Simulation summary

compound	case	method	remark	result
thermal Ir ALD on Ir(111) (Ir(Me-amd)(CO)2 + (CH3)2NNH2)	doses: 10 Pa for 2 s then 100 Pa for 10 s, with 5 s purges, Me-amd: N,N'-dimethylacetamidinate	a mean-field microkinetic model on RPBE//rev-vdW-DF2 (worse than guessing on published processes)	this model missed its lab check; the model has no sink for the precursor's carbon, so any that stays limits growth; no growth of Ir, with solid C favoured; that may be false, as this functional puts deposition too far uphill; not yet steady	net growth per cycle (GPC) of Ir at 100 °C 0.0056 atoms/nm²; net growth per cycle (GPC) of Ir at 200 °C 0.014 atoms/nm²
thermal IrSi ALD on IrSi(011) (Si termination, b < a < c) with Ir(acac)3 precursor followed by SiH2I2 co-reactant	doses: 10 Pa for 2 s then 100 Pa for 10 s, with 5 s purges, acac: acetylacetonate	a mean-field microkinetic model on optB88-vdW//rev-vdW-DF2 (worse than guessing on published processes)	this model missed its lab check; growth from the precursor alone may be false; the model has no sink for the precursor's carbon, so any that stays limits growth; some by-products' volatility is assumed; self-limited growth, off the film's composition, with solid SiO2 favoured	net growth per cycle (GPC) of Ir at 300 °C 0.98 atoms/nm²; net growth per cycle (GPC) of Si at 300 °C 1.6 atoms/nm²